DFT results

Within r2SCAN+rVV10, InPb2Bi(311) in P4/mmm is found to have a surface energy of 0.47 J m⁻².